DFT results

With r²SCAN+U, we obtain for Li12Fe3Ge(HPO4)4(PO4)4 [P-1] a V/N of 9.7 Å³/atom. Calculations on the (110) facet of Pb5Zr5O14 (lead zirconium oxide) [P1] with r²SCAN+U+rVV10 (remark: perhaps lowered by a distortion) yield an E_surf of 1.07 J/m². With r²SCAN+rVV10, we obtain for GaAl4Sb5 (gallium aluminum antimonide) [Imm2] a density ρ of 4.50 g/cm^3, a signed distance to the hull of all other phases (positive above) of 1 meV atom⁻¹ and a cohesion energy of 3.43 eV per atom. Calculations on FeNi5 [C2/m] with r²SCAN yield a largest site-resolved magnetic moment of 3.04 Bohr magnetons, a magnetic polarization J of 1.18 T, an absolute value of the spin polarization at EF of 67 % and an energetic preference for ferromagnetism over the lowest-lying alternative ordering of 48 meV per magnetic atom. With r²SCAN, from the Fermi surface, we obtain for intermetallic Co2Al3 [P-3m1] a mean plasma energy ħω_p of 4.77 eV. With r²SCAN+rVV10, we obtain for ZnGa2GeN4 [Pmn2_1] a density ρ of 6.11 g/cm^3, a signed distance to the hull of all other phases (positive above) of -1 meV atom⁻¹ and a cohesion energy of 4.40 eV per atom. With r²SCAN+rVV10, we obtain for CaY3 [P-6m2] a shear modulus of 21 GPa and an E-modulus of 52 GPa. With r²SCAN, we obtain for the intermetallic Ta4Nb2W3(001) surface [I4/mmm] a vacuum work function of 3.79 eV. Calculations on NdScSb (neodymium scandium antimonide) [I4/mmm] with r²SCAN yield a shear modulus of 37 GPa and an E-modulus of 93 GPa. Calculations on C5H3NI2 [Fmm2] with r²SCAN+rVV10 yield a net magnetization of 0.00 μB per atom. With r²SCAN, we obtain for layered LiMoO2 [R-3m] a density ρ of 6.30 g/cm^3, a signed distance to the hull of all other phases (positive above) of 103 meV atom⁻¹, a cohesion energy of 5.23 eV per atom and a Fermi-level density of states of 0.23 per eV per atom. With r²SCAN+rVV10, we obtain for SrBi5O9 (strontium bismuth oxide) [P1] a shear modulus of 23 GPa and an E-modulus of 61 GPa. Calculations on V7O13 [P-1] with r²SCAN yield a density ρ of 4.72 g/cm^3, a signed distance to the hull of all other phases (positive above) of 1 meV atom⁻¹ and a cohesion energy of 6.14 eV per atom. Calculations on intermetallic Mg3Au2Cd [P-3m1] with r²SCAN yield a computed electronic band gap of 0.00 eV. With r²SCAN+rVV10, we obtain for MnGe7As8Te20 [P1] (remark: the magnetic order is undecided) a largest site-resolved magnetic moment of 4.36 Bohr magnetons, a magnetic polarization J of 0.06 T and an energetic preference for ferromagnetism over the lowest-lying alternative ordering of -1 meV per magnetic atom. With the study of a defect (r²SCAN, against HSE06's band edges), we obtain for a Co_V center in scheelite-type YVO4 a mid-gap defect formation energy in the most favourable chemical-potential limit of 1.54 eV. Calculations on Ca2In2O5 (calcium indium oxide) [Pnma] with r²SCAN yield an E_form of -2.41 eV per atom. Calculations on TcGaGe (technetium gallium germanide) [I4/mmm] with r²SCAN yield a shear modulus of 78 GPa and an E-modulus of 198 GPa. Calculations on CuMnVO4 (copper manganese vanadium oxide) [Cmcm] with r²SCAN+U yield a compression modulus of 121 GPa. Calculations on ScTiO (scandium titanium oxide) [P4/nmm] with r²SCAN yield a compression modulus of 148 GPa. With r²SCAN, we obtain for Ti7Rh [Im-3m] a shear modulus of 41 GPa and an E-modulus of 111 GPa. With r²SCAN, we obtain for lapieite (CuNiSbS3) a V/N of 18.7 Å³/atom. Calculations on intermetallic Mn5Ni8Sn3 [R-3m] with r²SCAN+rVV10 yield a V/N of 13.2 Å³/atom. Calculations on Mg3ZnO4 [Pm-3m] with HSE yield a HSE06 Fermi surface complexity factor for electrons of 1, a smallest principal electron effective mass (HSE06) of 0.31 m_e, a largest principal electron effective mass (HSE06) of 0.31 m_e, an assured electron complexity factor (HSE06) of 1, an assured electron density-of-states effective mass (HSE06) of 0.30 m_e and a smallest vertical energy difference, up to 5 eV, between the electron band and the next band near the conduction band edge in HSE06 of 3.91 eV.